Simulation summary

With B2GP-PLYP-D3(BJ)//ωB97X-D3(BJ), we obtain for the gas-phase dissociation MoCl(CO) → Mo(CO) + Cl (remark: not checked against measurements) a bond dissociation energy D_0 of 4.88 eV.